compound  case  theory  result
gas-phase RhCl(CO)2 + HI → RhHClI(CO)2 oxidative addition transition state  singlet path  ωB97X-D3(BJ)  r(I–H) for the bond being broken 1.66 Å; MBO(I–H) for the breaking bond 0.83; incipient Rh–I bond distance 2.71 Å; Mayer bond order of the developing rhodium–iodine bond 0.50; incipient Rh–H bond distance 2.13 Å; Mayer bond order of the developing rhodium–hydrogen bond 0.14
pre-reaction complex of the gas-phase oxidative addition RhCl(PF3)2 + HI → RhHClI(PF3)2  singlet  ωB97X-D3(BJ)  I–H distance (bond broken in the reaction) 1.62 Å; MBO(I–H) for the bond broken during the reaction 0.94; Rh–I distance (bond formed in the reaction) 2.65 Å; Rh–I Mayer BO (bond made in the reaction) 0.53; Rh–H distance (bond formed in the reaction) 3.14 Å; Rh–H Mayer BO (bond made in the reaction) 0.00
gas-phase oxidative addition MoCp(CO)(NO) + HI → MoHCpI(CO)(NO)  -  ωB97X-D3(BJ)  r_I–H (broken bond, product geometry) 4.15 Å; Mayer bond order (MBO) of the cleaved I–H bond in the product 0.00; r_Mo–I (new bond, product geometry) 2.75 Å; Mo-I Mayer BO (bond formed, product) 1.00; r_Mo–H (new bond, product geometry) 1.68 Å; Mo-H Mayer BO (bond formed, product) 0.77